Simulation summary

* zinc-blende GaP in No. 216, molybdenum on the gallium site, 1 × 10^20 defects per cm^3, each with charge +1 and 2 unpaired electrons, no phonon scattering by free carriers: PBEsol (partly with r2SCAN force constants) + T-matrix and Boltzmann transport (remark: the same calculation in r2SCAN missed its lab check on dopants that give free carriers; the defect's scattering is probably a little low; leaves out scattering by the defect's spin or reorientation; from a small supercell, whose images affect the defect strongly) phonon thermal conductivity at 300 K with mean free paths limited to 20 nm by boundary scattering 6.61 W/(m K), phonon thermal conductivity at 300 K with mean free paths limited to 100 nm by boundary scattering 14.9 W/(m K), phonon thermal conductivity at 300 K with mean free paths limited to 1000 nm by boundary scattering 32.1 W/(m K)
* alpha-quartz O₂Si in No. 154, carbon on the silicon site complexed with a vacant silicon site, charge -3, spin 1/2, about C1 symmetry, nucleus: O with 1 Si at 1.60 Å, with the most spin: DFT-HSE06 (remark: HSE06, which gave the structure, may spread the hole too far) ¹⁷O isotropic hyperfine coupling constant -84.0 MHz, electron–nuclear dipolar coupling constant T for ¹⁷O (A∥ = A_iso + 2T) -93.7 MHz, ¹⁷O quadrupole coupling constant -9.81 MHz, η 0.65, spin-up minus spin-down electron count in the atom's Voronoi cell 0.608 electrons, integrated s spin density inside the atomic PAW sphere 0.014 electrons
* amorphous 3:1:2 indium-gallium-zinc oxide, In atom (bonded to 6 O at 2.13 to 2.32 Å), non-defective cell, melt-quench realization 1: LAK on r2SCAN geometries (remark: such values missed their lab check, which had only other elements; a learned potential made the glass; the sign means little, as η is near 1) ¹¹⁵In NQCC (C_Q) -82 MHz
* gas-phase DEA reaction SeCl(SH) + e⁻ → Se(SH)⁻ + Cl: B2GP-PLYP-D3(BJ)//ωB97X-D3(BJ) (remark: not checked against measurements) minimum energy thermochemically required for the reaction at 0 K 0.42 eV
* (0001) surface of β-Si₃N₄ with 6.0 OH and 6.0 NH groups per square nanometre, reaction O-H* + Ru(dmpd)2 → O-Ru(dmpd)* + Hdmpd (Ru(dmpd)2 = bis(2,4-dimethylpentadienyl)ruthenium), supercell area 1.50 nm², p_gas = 10 Pa: transition-state theory on HSE06-D3(BJ)//r2SCAN+rVV10 (remark: r2SCAN+rVV10 missed its lab check on sticking probabilities; a lower path may exist; the saddle may be that of another motion; the slab has a lower form) Arrhenius activation energy at 250 °C, relative to the adsorbed state 1.15 eV, log k (base 10, k in s⁻¹) for the surface reaction from the adsorbed state at 250 °C 1.8, lg(k_rev/s⁻¹), T = 250 °C 8.5, log10 of the reaction probability at 250 °C -8.0
* clean Cu(111) surface, Cl atom (in Cl4Mo; bonded to Mo, and to Cu of the surface; one of 2 alike) of the adsorbed product of the step MoCl5 → MoCl4* + Cl*, θ = 1.14 nm⁻²: PBEsol ΔSCF on r2SCAN+rVV10 geometries (remark: not checked against measurements; the product may have lower forms) chemical shift of the chlorine 2p3/2 binding energy relative to chlorine bonded to hydrogen in HCl vapour, corrected by adding the work function of the adsorbate-free surface -4.08 eV
* wurtzite AlN, boron on the aluminum site complexed with a vacant aluminum site, minimum-energy configuration at every charge state: DFT-HSE06 (remark: not checked against measurements) variation in defect formation energy with Fermi level at the top of the valence band, charge state -1, isotropic volume change of -1.5% -138 meV, variation in defect formation energy with Fermi level at the top of the valence band, charge state -1, isotropic volume change of +1.5% 116 meV, strain-induced shift in formation energy under -2% in-plane biaxial strain on (001), q = -1, E_F = E_VBM -25 meV, strain-induced shift in formation energy under +2% in-plane biaxial strain on (001), q = -1, E_F = E_VBM -124 meV, strain-induced shift in formation energy for the lowest-energy defect orientation, uniaxial stress along [100], -1% strain, q = -1, E_F = E_VBM -18 meV, strain-induced shift in formation energy for the lowest-energy defect orientation, uniaxial stress along [100], +1% strain, q = -1, E_F = E_VBM -46 meV
* Mo((CH3)3CN)2(N(CH3)2) adsorbed on Mo(321): rev-vdW-DF2 shortest Mo_ads–Mo_surf distance 2.67 angstrom, shortest N–Mo bond length between adsorbate and surface 2.04 angstrom, max. C-C bond length (adsorbate) 1.54 angstrom, length of the longest Mo-N bond within the adsorbed species 2.18 angstrom, length of the longest C-N bond within the adsorbed species 1.50 angstrom
* gaseous Ru(Me-amd), name: (N,N'-dimethylacetamidinato)ruthenium: ωB97M-V//ωB97X-D3(BJ) contribution of ruthenium 5s atomic orbitals to the molecular orbital holding the excess electron in the relaxed anion 71 %, contribution of nitrogen 2p atomic orbitals to the molecular orbital holding the excess electron in the relaxed anion 5 %, fraction of the relaxed anion's excess-electron orbital outside the occupied free-atom shells 18 %, r_rms (added-electron orbital, anion at its optimized geometry) 2.5 angstrom
* the reaction CH3CH* + O* → CH2CH* + OH* on Ru(10-15): harmonic transition-state theory on optB88-vdW//rev-vdW-DF2 (remark: the same calculation in rev-vdW-DF2 missed its lab check on barriers) log10 of the site-normalized forward rate constant in s⁻¹ at unit coverages, 200 °C -3.8, log10 of the site-normalized forward rate constant in s⁻¹ at unit coverages, 300 °C -1.1, log10 of the site-normalized forward rate constant in s⁻¹ at unit coverages, 400 °C 0.9, log10 of the reverse rate constant in s⁻¹ at 300 °C, per site at unit coverages 0.6
* the reaction RhCp(CO)2* → Rh(cyclo[CCHCHCHCH])(CO)2* + H* on Rh(111) precovered with 1.9 (Cp) per nm², 1.57 nm² cell: RPBE//rev-vdW-DF2 E_TS − E_IS, with the adsorbed reactant as initial state 1.06 eV, transition-state energy referenced to the vapour-phase reactant 0.12 eV, coverage-induced shift of the transition-state energy from its clean-surface value, both relative to the gas phase 0.37 eV
* pair of neutral Ar and Ba atoms in vacuum, lowest-energy state found, zero impact parameter, as a function of c.m. collision energy: scalar-relativistic r2SCAN (remark: not checked against measurements) internuclear separation at closest approach for E = 1 eV 2.549 angstrom, internuclear separation at closest approach for E = 3 eV 2.232 angstrom, internuclear separation at closest approach for E = 10 eV 1.874 angstrom, internuclear separation at closest approach for E = 30 eV 1.537 angstrom, internuclear separation at closest approach for E = 100 eV 1.176 angstrom, internuclear separation at closest approach for E = 300 eV 0.871 angstrom